Calculated properties

At the r2SCAN+rVV10 on rev-vdW-DF2 geometries level, an ordered monolayer of the thiol C11H25NS (R-SH → RS* + ½ H2, R = 11-aminoundecyl) on bare Ir(111) (5.24 molecules per nm², 1 per cell) (remark: not checked against measurements; a thicker slab probably binds a little more strongly) shows a reaction energy per molecule (from the uncoated surface and the gas, negative if favourable) of -2.65 eV.
According to PBEsol on r2SCAN+rVV10 geometries, a free-standing (0001) film of 6 cation layers cut from wurtzite (P63mc) GaN (2×2 cell, with 2 × (NH2⁻ added on the positive face and H⁺ added on the negative face) per 35 Å² cell) (remark: not checked against measurements; unsure, as the film's gap is nearly or fully closed in r2SCAN+rVV10; sensitive to the arrangement of H) has a vacuum level at the polarization's positive face minus that at its negative face of -3.09 eV.
According to r²SCAN, an O atom (bonded to 4 In; 3.20 Å from the defect) at an O vacancy holding one H (charge +1; as H on metal; the missing O was bonded to 2 In and 1 Ga; nearest metals Ga at 1.8 Å, In at 2.1 Å, In at 2.6 Å, In at 3.2 Å and In at 3.7 Å) in amorphous In-Ga-Zn-O (In:Ga:Zn = 3:1:1) (remark: such values missed their lab check; a learned potential made the glass) has a quadrupole coupling C_Q of ¹⁷O of -1.72 MHz and a field-gradient asymmetry η of 0.61.
At the HSE06 level, the vacancy-W pair (V_{O}–W_{Hf}) in ordered Hf0.5Zr0.5O2 in Pc, No. 7 (polar orthorhombic phase, Hf and Zr in alternate (001) planes, charge +1, spin 1/2, on the O site with 2 Hf and 2 Zr at a mean 2.19 Å, about C1 symmetry, nucleus: Zr with 6 O at 2.06 to 2.23 Å, 3.41 Å from the atom with the most spin) (remark: not checked against measurements) shows a quadrupole coupling eQVzz/h of ⁹¹Zr of -49.9 MHz and a field-gradient asymmetry η of 0.07.
According to r²SCAN, a Zn atom (bonded to 4 O at 1.90 to 2.07 Å) in amorphous In-Ga-Zn-O (In:Ga:Zn = 2:1:1) (undefected host, quenched structure no. 8) (remark: such values missed their lab check; a learned potential made the glass) has a quadrupole coupling C_Q of ⁶⁷Zn of 20.7 MHz and a field-gradient asymmetry η of 0.35.
According to DD-PBE0 on HSE06 geometries, the vacancy-N pair (V_{Al}–N_{O}) in theta-Al2O3 (charge 0, spin 1, on the Al site with 4 O at a mean 1.77 Å and the O site with 3 Al at a mean 1.83 Å, about Cs symmetry, nucleus: O with 4 Al at 1.84 to 1.99 Å, 2.55 Å from the atom with the most spin, mean of 2 alike) has an isotropic ¹⁷O hyperfine coupling a of -4.45 MHz, an axial ¹⁷O hyperfine coupling b (A∥ = a + 2b) of -1.87 MHz, a quadrupole coupling eQVzz/h of ¹⁷O of -1.02 MHz and a net spin on the atom (in its Voronoi cell) of 0.019 electrons.
According to r²SCAN, an In atom (bonded to 5 O at 2.00 to 2.24 Å) in amorphous In-Ga-Zn-O (In:Ga:Zn = 3:2:1) (undefected host, quenched structure no. 6) (remark: such values missed their lab check, which had only other elements; a learned potential made the glass) has a quadrupole coupling C_Q of ¹¹⁵In of -348 MHz and a field-gradient asymmetry η of 0.52.
At the HISS level, interstitial carbon near the 4H-SiC(0001)/Al2O3 interface (0.7 Å into the amorphous Al2O3 from interface 1, the Si face, (0001), of 4H-SiC against Al2O3, bonded to 1 C + 3 Si at charge +2, bonded to 4 Si at charge -2, Fermi level at the VBM of 4H-SiC, against graphite) (remark: one site in one model; includes a wider rearrangement of the stack; its depth differs with its charge; not checked against measurements) shows a formation energy (charge +2) of 0.41 eV and a formation energy (charge +1) of 3.54 eV.